First-principles data

ordered CdSe₀.₂₅S₀.₇₅ (P4̄3m, cubic) was studied in Stillinger-Weber (force field), where its highest zone-centre vibration of the computed cell equals 372.9 cm⁻¹ and its energy of mixing from CdSe and CdS in the F-43m structure equals 4.061 meV/atom.
SrCaHgSn (I4̄m2, tetragonal) was studied in DFT (PBEsol), where its highest zone-centre vibration of the computed cell equals 165.2 cm⁻¹ and its energy of mixing from Sr2HgSn and Ca2HgSn in the Fm-3m structure equals 8.361 meV/atom.
ordered In₀.₅Ga₀.₂₅Al₀.₂₅Sb₀.₅As₀.₅ (Pmm2, orthorhombic) was studied in DFT (PBEsol), where its highest zone-centre vibration of the computed cell equals 315.9 cm⁻¹ and its energy of mixing from In2GaAlSb4 and In2GaAlAs4 in the Pmm2 structure equals 25.63 meV/atom.
Within DFT (PBEsol), elpasolite Rb₂KCrF₆ is found to have a highest zone-centre vibration of the computed cell of 545.5 cm⁻¹ and a largest spin moment on one atom of 2.791 μB.
ordered CdSe₀.₅S₀.₅ (P4̄m2, tetragonal) was studied in DFT (PBEsol), where its highest zone-centre vibration of the computed cell equals 270.7 cm⁻¹ and its energy of mixing from CdS and CdSe in the F-43m structure equals 5.753 meV/atom.
cobalt niobate (C2/m, monoclinic) was studied in MACE-MPA-0 (machine-learned potential), where its highest zone-centre vibration of the computed cell equals 835.9 cm⁻¹.
Within r2SCAN meta-GGA, defect chalcopyrite cadmium indium selenide is found to have a highest zone-centre vibration of the computed cell of 214.2 cm⁻¹.
antifluorite Na2Se (Fm-3m) was studied in DFT (PBEsol), where its highest zone-centre vibration of the computed cell equals 226.6 cm⁻¹.
ordered Hf₀.₇₅Ti₀.₂₅O₂ (P4̄3m, cubic) was studied in DFT (PBE), where its highest zone-centre vibration of the computed cell equals 719.8 cm⁻¹.
ordered AlP₀.₅Sb₀.₅ (Cm, monoclinic) was studied in PET-OMat-S (machine-learned potential), where its highest zone-centre vibration of the computed cell equals 404.1 cm⁻¹.
Ca₂SiCO₆ (R32, rhombohedral) was studied in r2SCAN meta-GGA, where its highest zone-centre vibration of the computed cell equals 1390 cm⁻¹ and its energy of mixing from CaCO3 and CaSiO3 in the R-3c structure equals 28.44 meV/atom.
Within PET-OMAD-S (machine-learned potential), CuAu-ordered InGaSb2 (P-4m2) is found to have a highest zone-centre vibration of the computed cell of 198.6 cm⁻¹ and an energy of mixing from InSb and GaSb in the F-43m structure of 14.22 meV/atom.
Within r2SCAN meta-GGA, zincblende Si₀.₅Sn₀.₅ is found to have a highest zone-centre vibration of the computed cell of 349.9 cm⁻¹.
CuAu-ordered AlGaAs2 (P-4m2) was studied in r2SCAN meta-GGA, where its highest zone-centre vibration of the computed cell equals 374.5 cm⁻¹ and its energy of mixing from GaAs and AlAs in the F-43m structure equals 4.118 meV/atom.
Sr4Sb4Bi3P (I4mm) was studied in MACE-MPA-0 (machine-learned potential), where its highest zone-centre vibration of the computed cell equals 303.3 cm⁻¹.
Within PET-OMAD-S (machine-learned potential), ordered In₀.₂₅Al₀.₅Ga₀.₂₅P₀.₂₅As₀.₇₅ (Pm, monoclinic) is found to have a highest zone-centre vibration of the computed cell of 397.7 cm⁻¹ and an energy of mixing from InGa3PAs3 and InAl3PAs3 in the Pm structure of 0.675 meV/atom.
Within DFT (PBEsol), Mg₅CdS₆ (P31m, trigonal) is found to have a highest zone-centre vibration of the computed cell of 347.6 cm⁻¹ and an energy of mixing from CdS and MgS in the P63mc structure of 0.568 meV/atom.
Within DFT (PBE), ordered Cs₀.₅Rb₀.₅H₂PO₄ (Pm, monoclinic) is found to have a highest zone-centre vibration of the computed cell of 2812 cm⁻¹.
Within DFT-LDA, CsNaPdI₂Br₄ (I4̄m2, tetragonal) is found to have a highest zone-centre vibration of the computed cell of 267.8 cm⁻¹.
ZrTaNbMo₃C₆ (Pm, monoclinic) was studied in MACE-MPA-0 (machine-learned potential), where its highest zone-centre vibration of the computed cell equals 666.2 cm⁻¹.
La₃LuO₄Cl₄ (I4mm, tetragonal) was studied in SevenNet-l3i5 (machine-learned potential), where its highest zone-centre vibration of the computed cell equals 552.2 cm⁻¹.
Si3C2Sn (Cm) was studied in PET-OMat-S (machine-learned potential), where its highest zone-centre vibration of the computed cell equals 1042 cm⁻¹.
NaCl-type yttrium monoselenide was studied in DFT-LDA, where its highest zone-centre vibration of the computed cell equals 220.7 cm⁻¹.
ordered InSb₀.₇₅As₀.₂₅ (P4̄3m, cubic) was studied in DFT (PBE) (remark: doubtful), where its highest zone-centre vibration of the computed cell equals 178.4 cm⁻¹.